We ran r2SCAN on Sc4BN5 [Cmcm, No. 63] and found that its heat of formation is -1.8 eV per atom. We ran r²SCAN+U on MgW3O8 [C2/m, No. 12] and found that its mean atomic volume is 11 A^3/atom. We ran r²SCAN+rVV10 on ZnAl2TaS6 [Cm, No. 8] and found that its density is 4.45 g/cm³, its energy relative to the most stable decomposition products is 25 meV atom⁻¹, its cohesive energy per atom is 4.79 eV per atom and its D(EF) is 0.09 per eV per atom. We ran r2SCAN on BaRh2Si2 [I4/mmm, No. 139] and found that its heat of formation is -0.9 eV per atom.